According to DFT-PBE, Ga2AlSb3 (space group P3m1, trigonal) has a unit-cell edge length a of 4.400 Å, a cell length c of 10.77 Å, a theoretical density of 4.891 g/cm³, a nearest-neighbor distance averaged over all atoms of 2.691 Å and a minimum distance between any two atoms of 2.688 Å.

At the DFT-PBEsol level, BaSrTiMnO6 (space group Pmmm, orthorhombic) shows a calculated energy gap of 0.0 eV.